We ran HSE on rhombohedral Sn3WO6 (space group R-3) and found that its calculated VBM–CBM gap is 1.18 eV.
We ran G0W0 with spin-orbit coupling on tetragonal HgCdSe2 (space group P-4m2) and found that its calculated VBM–CBM gap is 0.48 eV.
When triclinic SrCaYBiO6 (space group P-1) is calculated with G0W0 with spin-orbit coupling, the calculated VBM–CBM gap is 4.42 eV.
We ran HSE on triclinic KSn(SO4)F (space group P-1) and found that its calculated VBM–CBM gap is 4.80 eV.